Simulation summary

Within r2SCAN+rVV10, a surface O atom (bonded to H and Si, and to B of the adsorbate; donating an H bond to O; 0.1 Å below the adsorbate-free surface's top heavy atom) beside intact adsorbed BCl3 on α-cristobalite SiO2(101) with 4.9 single silanols per nm² (coverage 0.61 per nm²) is found to have a d(O–H) of 0.99 Å, a d(O–Si) of 1.71 Å, a length of the O-B bond to the adsorbed species of 1.57 Å and a length of the hydrogen bond donated to oxygen, measured between H and the acceptor of 1.94 Å. Within r2SCAN+rVV10, a surface O atom (bonded to H and 2 Al, and to Zr of the adsorbate; donating an H bond to O; 1.3 Å below the adsorbate-free surface's top heavy atom) beside intact adsorbed ZrCl4 on amorphous Al2O3 with 7.2 OH groups/nm² (areal coverage of 0.90 per square nanometer) (remark: one small patch, and a learned potential made the glass; the surface is metastable, as it has a lower form; a bond of the surface opens) is found to have a d(O–H) of 1.00 Å, a shortest O–Al bond length of 1.87 Å, a largest bond length d(O–Al) of 1.92 Å, a length of the O-Zr bond to the adsorbed species of 2.37 Å and a length of the hydrogen bond donated to oxygen, measured between H and the acceptor of 1.74 Å. A surface O atom (bonded to H and Hf; accepting an H bond from O; level with the surface's top heavy atom; one of 3 alike) of hydroxylated m-HfO2(-111) slab with 2.3 singly coordinated and 2.3 bridge-bonded OH groups per nm² of surface was studied in r2SCAN+rVV10, where its d(O–H) equals 0.96 Å, its d(O–Hf) equals 2.03 Å and its hydrogen-bond distance to the H of the donor O–H group equals 1.74 Å.